DFT results

compound  system  theory  remark  formation energy with Fermi level in mid gap [eV]
chalcopyrite BeSiAs2  antisite beryllium on the silicon sublattice (BeSi), optimal growth conditions for forming the defect  r2SCAN with HSE06 band edges  further charges may be stable  0.28